Simulation summary

B3LYP-D4/C-PCM predicts that the third transition state in the aqueous cleavage of the Ge-H bond of Ge(GeH3)F2-H (a cluster model of germanium) by F⁻ (3 further explicit waters, etchant at 1 mol/L, associative path; at this point: Ge-H breaks and 3 H transfers) has a Ge-H distance (bond to the leaving group) of 1.771 Å and a magnitude of the imaginary frequency of 1045 cm-1.
ωB97M-V//r2SCAN+rVV10 with a CCSD(T) cluster correction predicts that the etch step (*O)2Si(OH)2 + HF(g) + NH3(g) → (*O)SiF(OH)2 + *OH + NH3(g) (HF breaking the Si-O back bond, with NH3 as the proton's relay) on α-quartz SiO2(0001) with 9.7 geminal silanols per nm² (1.44 nm² cell) (remark: not checked against measurements; a better way to the gas may need less) has a desorption energy of the gaseous product of 0.57 eV.
HSE06-D3(BJ)//r2SCAN+rVV10 predicts that (cyclopentadienyl)tris(dimethylamido)hafnium adsorbed on a full inhibitor layer of benzenethiol (bound by PhSH + NH2* → C6H5S* + NH3; 3.4 per nm²) on amorphous Si3N4 surface with 4.3 NH2 nm⁻² and 4.3 NH nm⁻² (A = 1.16 nm² per cell) (remark: not checked against measurements; one patch of a glass that a learned potential made; the slab has a lower form) has a molecular adsorption energy (negative if bound) of -0.78 eV.
RPBE//r2SCAN+rVV10 predicts that the RuAl(110) surface carrying 1.0 adsorbed fluorine atoms per nm², with no adsorbates beforehand (surface area of 1.00 nm² per cell) (remark: r2SCAN+rVV10 missed its lab check on level shifts; r2SCAN+rVV10's magnetism here may be an artefact) has a work function of 4.72 eV and a change in work function from the unmodified surface of 0.13 eV.
r2SCAN meta-GGA predicts that a P_Se-Cl_Se pair in 2H-WSe2 (2H polytype, at the measured lattice, charge 0, atom: P with 3 W at 2.43 Å, part of the defect) has a Bader charge of P (ground state) of -0.56 e.
RPBE//rev-vdW-DF2 predicts that HI/Mo5Si3(110) (Si-terminated) (remark: the same calculation in rev-vdW-DF2 missed its lab check; some starts fell apart, so it may be short-lived) has an adsorption energy (negative if bound) of 0.12 eV.
r2SCAN+rVV10 predicts that tetragonal (P42/nmc) ZrO2 with Sc on 6.25% of the cation sites and compensating vacancies on 1.56% of the O sites (clamped to the polar phase's (111) plane at +2% biaxial strain, in its own lowest orientation, one quasi-random Zr30Sc2O63 cell) (remark: the tetragonal cell is distorted, and is tetragonal only on average) has a volume per cation site of 34.16 Å³ and a mean in-plane stress (positive if tensile) of 2.8 GPa.
rev-vdW-DF2 gives the SiH2SiH2 adsorbate on a Si/Ti-terminated (131) slab of C54-type TiSi2 (bulk axes a < b < c) (remark: this method missed its lab check; some starts fell apart, so it may be short-lived) a formation energy (against SiH4(g) and H2(g)) of -1.60 eV.
PBE0-D3(BJ)//ωB97X-D3(BJ) gives the gas-phase dissociative electron attachment e⁻ + ZnMe(OAc) → Zn(OAc)⁻ (rearranged) + CH3 (remark: not checked against measurements) a thermochemical threshold energy at 0 K of 1.31 eV.
ωB97M-V//ωB97X-D3(BJ) predicts that the gas-phase dissociation CoCp(CO)(PH3)⁻ → CoCp(CO)⁻ + PH3 (remark: not checked against measurements; the double hybrid and the other functionals disagree; spin-contaminated) has a dissociation energy at 0 K of 0.20 eV.
HSE06 hybrid DFT predicts that Si on Ru's site in a stack of amorphous HfO2 between Ru(0001) electrodes (in the electrode's outer plane at interface 1, at a site bonded to 1 Hf + 9 Ru, 10.5×10¹³ per cm²) (remark: one site in one model; run without spin; only its sign was checked against measurements) has a shift of the electron barrier (positive if the effective work function rises) of -0.08 eV.
ωB97M-V//ωB97X-D3(BJ) gives the gas-phase EI fragmentation ScCl2 + e⁻ → [ScCl]⁺ + Cl + 2e⁻ (remark: not checked against measurements) a thermochemical threshold energy at 0 K of 11.44 eV.
HSE06 on r2SCAN geometries predicts that an O atom (bonded to 3 Ga at 1.85 to 1.93 Å) in amorphous InGaZnO4 with a low mass density of 4.75 g cm⁻³ (pristine structure from quench run 2) (remark: such values missed their lab check; a learned potential made the glass) has a quadrupole coupling C_Q of ¹⁷O of 5.31 MHz.
rev-vdW-DF2//r2SCAN+rVV10 gives the reaction GaCH3(g) + H* → GaH(CH3)* (insertion in a surface bond) at a surface Al atom on AlN(0001) surface with hydrogen adatoms (three-quarters of the surface atoms H-terminated, A = 1.00 nm² per cell) (remark: not checked against measurements) an adsorption energy before reaction (negative if bound) of -2.53 eV.
PBE0-D3(BJ)//ωB97X-D3(BJ) predicts that the gas-phase dissociative ionization e⁻ + SeO2Cl2 → SeOCl2 + O⁺ + 2 e⁻ (remark: not checked against measurements) has a thermochemical threshold energy at 0 K of 15.99 eV.
PBEsol ΔSCF on r2SCAN geometries predicts that an O_As-As_Ga pair in GaAs (gallium arsenide) (charge +1, atom: O with 3 Ga at 1.99 to 2.00 Å, part of the defect) (remark: such values missed their lab check; one k-point can split like atoms by about 0.3 eV; less sure, as charge may have moved towards the hole) has a core-level O 1s binding-energy shift (relative to O on As's site at charge +1) of -0.12 eV.
scalar-relativistic PBE0 predicts that an isolated neutral N–La atom pair (lowest electronic state found, head-on collision, vs. center-of-mass energy) (remark: not checked against measurements) has a distance of closest approach (at 1000 eV) of 0.4586 Å and a distance of closest approach (at 3000 eV) of 0.2968 Å.
r2SCAN meta-GGA gives a H_i-V_O pair in ZnO (zinc oxide) (charge +1, C3v symmetry, local vibrational mode: the highest of 2, 2-fold degenerate) (remark: the H fills the vacancy) a harmonic wavenumber of 889 cm-1, a harmonic wavenumber (72-site cell, one k-point) of 890 cm-1 and a harmonic wavenumber (D in place of the defect's H) of 649 cm-1.
DFT (PBEsol) predicts that N_1 on Ru(0001) (remark: not checked against measurements) has an adsorption energy from the free atom (negative if bound) of -6.823 eV.
ωB97M-V//ωB97X-D3(BJ) predicts that the dissociative attachment process e + TiCl3(OAc) → Cl + TiCl2(OAc)⁻ in the gas phase (remark: not checked against measurements; far from the other functionals) has a thermochemical threshold energy at 0 K of 1.54 eV.
harmonic transition-state theory on optB88-vdW//rev-vdW-DF2 gives the dissociation of SiH2OH* into SiHOH* and H* on Si-terminated hexagonal MoSi2(10-11) (remark: the same calculation in rev-vdW-DF2 missed its lab check on barriers; no saddle was found on the path) a log10 of the backward rate constant in s⁻¹ (300 °C, per site at unit coverages) of 9.4.
r2SCAN meta-GGA gives molecular O2 at an interstitial site in a-In-Zn-O (In:Zn atomic ratio 1:1) (charge state 0, triplet O2, neither O atom bonded to a metal) (remark: a learned potential made the glass) a O-O bond length of 1.223 Å, a highest harmonic wavenumber of the defect's atoms, with the host held of 1450 cm-1 and a mean Bader charge of that O of -0.12 e.
r2SCAN with HSE06 band edges predicts that a Co_i center in Cu2O (copper oxide) (Pn-3m) (remark: a lower state may be missing; a further charge may be stable) has a highest stable charge of 1 e and a lowest stable charge of 0.00 e.
B2GP-PLYP-D3(BJ)//ωB97X-D3(BJ) gives the gas-phase dissociative electron attachment e⁻ + InMe(nBu) → In(nBu) + CH3⁻ (remark: not checked against measurements) a thermochemical threshold energy at 0 K of 1.09 eV.